Crystal, Symmetry, Case, Functional, Result
ordered PbZr0.5Ti0.5O3, "Amm2, No. 38", uniaxially strained by +1% along [100], vdW-DF-C09, effective mass of electrons 0.30 m_0
SnPb, Fm-3m, -, LAK, bulk modulus K 32 GPa